Task: estimate the optB88-vdW//rev-vdW-DF2 result for the reaction NH3* → NH2* + H* on Rh(111) precovered with 1.3 (Cp) per nm² (1.57 nm² cell) (remark: not checked against measurements).
Answer: reaction energy E_rxn, non-interacting separate adsorbates 0.11 eV

Task: estimate the RPBE//rev-vdW-DF2 result for the reaction NH3* + O* → NH2* + OH* on Si-terminated tetragonal MoSi2(112) (remark: not checked against measurements).
Answer: reaction energy E_rxn, non-interacting separate adsorbates -0.74 eV

Q: What does optB88-vdW//r2SCAN+rVV10 give for the reaction O-H* + RuCp2 → O-Ru(C5H5)* + CpH (RuCp2 = bis(cyclopentadienyl)ruthenium) at a full inhibitor layer of bis(dimethylamino)dimethylsilane (bound by SiMe2(NMe2)2 + H* → SiC4H12N* + C2H7N; 2.1 per nm²) on amorphous SiO2 with 4.1 OH per nm² (1.45 nm² cell) (remark: not checked against measurements; one patch of a glass that a learned potential made; the slab has a lower form)?
A: The reaction energy before product desorption, relative to the separated reactants is 0.75 eV.

Task: estimate the RPBE//r2SCAN+rVV10 result for the reaction H(g) + H* → H2(g) (abstraction by a radical) at a surface Ge atom on H-terminated Ge(110) (cell cross-section 1.36 nm² parallel to the surface) (remark: not checked against measurements).
Answer: reaction energy after desorption of the gaseous product, relative to the separated reactants -1.64 eV, reaction energy excluding product desorption (separated reactants to adsorbed products) -1.64 eV and ΔE_des of the gaseous product -0.01 eV

Q: What does PBE0-D3(BJ) on r2SCAN+rVV10 geometries give for the reaction Si-CH3 + HF → Si-F + CH4 of one molecule with one Si-CH3 bond in Si27C18O45H54 model of organosilicate glass (SiCOH) with a methyl-to-silicon ratio of 2:3 (attack on Si bonded to 3 O and 1 C, cleaving one typical 1.84 Å bond to C that carries 3 H and 1 Si, at 110°, 111° and 111° to that bond) (remark: the same calculation in r2SCAN+rVV10 missed its lab check on reaction energies; the glass is a bond-switching model)?
A: The ΔE_rxn (vs. free molecule + empty glass, by-product removed to the gas phase, negative = favourable) is -1.34 eV.

Q: What does optB88-vdW//rev-vdW-DF2 give for SiH2F* dissociation to SiHF* + H* on the Ti5Si3(0001) surface exposing both Si and Ti (remark: not checked against measurements; the program warned about an electronic state)?
A: The reaction energy E_rxn, non-interacting separate adsorbates is -0.68 eV.

Task: estimate the optB88-vdW//rev-vdW-DF2 result for the reaction Ru(dmbd)(CO)2* → Ru(dmbd)(CO)* + CO* on Ru(10-15) (dmbd: 2,3-dimethylbutadiene) (remark: this method puts whole depositions too far uphill; a bond is so stretched that an adsorbate may be little more than its pieces).
Answer: reaction energy E_rxn, non-interacting separate adsorbates -0.01 eV

Task: estimate the RPBE//rev-vdW-DF2 result for the splitting of AlH2(CH3O)* into AlH2* and CH3O* on the Al3Ta(110) surface with aluminum as the outermost layer (remark: this method puts whole depositions too far uphill).
Answer: reaction energy E_rxn, non-interacting separate adsorbates 0.66 eV

Q: What does optB88-vdW//rev-vdW-DF2 give for the elementary step Al(CH3)2Cl* + IrF6* → Al(CH3)2ClF* + IrF5* on Al/Ir-terminated IrAl(110) (remark: this method puts whole depositions too far uphill; the surface itself rearranges)?
A: The reaction energy E_rxn, non-interacting separate adsorbates is -2.27 eV.

Task: estimate the r2SCAN+rVV10//rev-vdW-DF2 result for the elementary step MoOF* + * → MoF* + O* on Mo(110) (remark: this method puts whole depositions too far uphill).
Answer: reaction energy E_rxn, non-interacting separate adsorbates -0.15 eV

Q: What does rev-vdW-DF2 give for the dissociation of SiH2N(C(CH3)(NCH3))(CH3)* into SiHN(C(CH3)(NCH3))(CH3)* and H* on Ru/Si-terminated RuSi(110) (CsCl structure) (remark: not checked against measurements)?
A: The reaction energy E_rxn, non-interacting separate adsorbates is 0.17 eV.

Q: What does RPBE//rev-vdW-DF2 give for CH3NCH* ⟶ CH3NC* + H* at the Al-terminated (110) facet of γ-phase TiAl (remark: not checked against measurements)?
A: The reaction energy E_rxn, non-interacting separate adsorbates is -0.39 eV.

Q: What does optB88-vdW//rev-vdW-DF2 give for the surface reaction Al(N(CH3)2)(C5H5)* → Al(N(CH3)2)* + C5H5* on RhAl(110) (Al/Rh termination) (remark: this method puts whole depositions too far uphill)?
A: The reaction energy E_rxn, non-interacting separate adsorbates is 0.00 eV.

Q: What does RPBE//r2SCAN+rVV10 give for the reaction PH* → P* + H* (decomposition of an adsorbed fragment; the group's H moves to a surface Ge atom that is two bonds from its site) bridging the two atoms of one dimer (Ge and Ge) on otherwise clean 1 ML Ge/Si(001)-(2×1) (cell cross-section 2.36 nm² parallel to the surface) (remark: not checked against measurements)?
A: The reaction energy (ΔE_rxn) is 0.40 eV.

Task: estimate the r2SCAN+rVV10//rev-vdW-DF2 result for breakdown of Ti(NH2)Cl already adsorbed on N/Ti-terminated TiN(100) into TiCl* and NH2* (remark: this method puts whole depositions too far uphill).
Answer: reaction energy E_rxn, non-interacting separate adsorbates 1.87 eV

Task: estimate the RPBE//r2SCAN+rVV10 result for the reaction Mg (adatom) + In (top layer) → Mg (top layer) + In (adatom) (an adatom's exchange into the top layer) on clean InN (10-10) facet (cell cross-section 1.61 nm² parallel to the surface) (remark: not checked against measurements).
Answer: reaction energy (ΔE_rxn) -1.04 eV and reaction energy to the product, at the best site found -1.32 eV